Zr4BN in Imma, face: (1 1 0) by PBEsol → surface energy of the lowest termination of (110) 1.82 J/m², work function of the lowest termination of (110) 3.67 eV
titanium carbosilicide (Ti3SiC2) in P63/mmc, face: (1 1 0) by r2SCAN → surface energy of the lowest termination of (110) 2.79 J/m²